{"formula": "CSi11", "sg": "P-4m2", "xc": "GFN1-xTB (tight binding)", "DOS near EF (about ±0.4 eV) [states/eV per atom]": 0.075}